We ran r2SCAN+rVV10 on a single Cu adatom on two layers of pseudomorphic Re on Ru(0001) (remark: the added element's arrangement is assumed) and found that its nearest-neighbour distance to Re at the saddle point for the most facile hop is 2.47 Å, its height above the topmost atom of the clean surface at the saddle point of the lowest-barrier hop is 2.06 Å, its Bader charge in the transition state (TS) of the easiest hop is 0.03 e and its magnitude of the adatom's Hirshfeld spin moment at the transition state of the lowest-barrier hop is 0.00 μ_B.